formula; symmetry; theory; remark; result
Co; Im-3m; MACE-MPA-0 (machine-learned potential); doubtful: the cell is unstable against strain in DFT; "elastic stiffness coefficient c11 196.3 GPa; elastic stiffness coefficient c12 209.2 GPa; elastic stiffness coefficient c44 162.8 GPa"
Mo7CrN8; Cm, No. 8; LDA; doubtful: it includes the strain energy of another functional's geometry; formation energy per atom -0.8 eV/atom